Calculated properties

At the DFT (r2SCAN) level, a neutral missing tin atom (VSn) (next to 3 Ge and 1 Sn) in Ge5Sn2 (space group No. 2) (28-atom cell) shows an avg. 1NN radial relaxation around the defect (+ outward, − inward) of -0.555 Å and a largest displacement of a host atom of 1.353 Å.